[HSE06 on r2SCAN geometries] InGaZnO4 in the amorphous phase, Ga atom (bonded to 4 O; 3.57 Å from the defect) at an O vacancy holding one H (charge -1; as H on metal; the missing O was bonded to 2 In and 1 Zn; nearest metals In at 1.9 Å, Zn at 2.2 Å, In at 2.2 Å, Ga at 3.3 Å and Ga at 3.6 Å) (remark: such values missed their lab check; a learned potential made the glass; it may ionize in a larger cell; metals trap two of the electrons, and in HSE06 such forms are almost never as stable as charge +1; includes a lasting rearrangement of the glass): ⁷¹Ga quadrupolar coupling constant C_Q = 20.1 MHz